First-principles data

Q: What does hybrid DFT (HSE06) give for thallium metaphosphate (TlPO3) (P21/c)?
A: The calculated band gap is 5.32 eV.